With harmonic transition-state theory on r2SCAN+rVV10//rev-vdW-DF2, we obtain for CH3CH2CH2(a) → CH3CHCH2(a) + H(a) on the Mo(110) facet (remark: the same calculation in rev-vdW-DF2 missed its lab check on barriers) a log10 of the forward rate constant in s⁻¹ at 200 °C of 11.2, a log10 of the forward rate constant in s⁻¹ at 300 °C of 11.5, a log10 of the forward rate constant in s⁻¹ at 400 °C of 11.8 and a log10 of the site-normalized backward rate constant in s⁻¹ at unit coverages, 300 °C of 5.7.

With HSE06 on r2SCAN geometries, we obtain for an O atom (neighbours In at 2.08 Å (which has 6 O), In at 2.10 Å (5 O), In at 2.14 Å (5 O); 2.88 Å from the defect) at an O vacancy (charge 0; the missing O was bonded to 3 In; nearest metals In at 1.6 Å, In at 2.0 Å, In at 2.3 Å, In at 3.6 Å and In at 3.6 Å) in amorphous In-Zn mixed oxide with a molar In-to-Zn ratio of 2:1 (remark: such values missed their lab check; a learned potential made the glass; it may ionize in a larger cell) a ¹⁷O quadrupole coupling constant (C_Q) of 5.98 MHz and a quadrupolar asymmetry of 0.37.